Computed values

HfNi4Hg (F-43m) / SCAN / density of states within about 0.4 eV of the Fermi level: 0.695 states/eV per atom
Y6Ru4ZnCd (No. 123), 1:1 superlattice / SCAN (remark: doubtful: differences from other cells or methods may come from unequal k-meshes, smearings or other settings) / density of states within about 0.4 eV of the Fermi level: 0.601 states/eV per atom